Calculated properties

Task: estimate the r²SCAN+SOC result for Cs₂Ni₂PdS₄ in #69.
Answer: valence spin splitting 0.00 meV, valence spin splitting coefficient α 0.00 eV Å, conduction spin splitting 0.00 meV and conduction spin splitting coefficient α 0.00 eV Å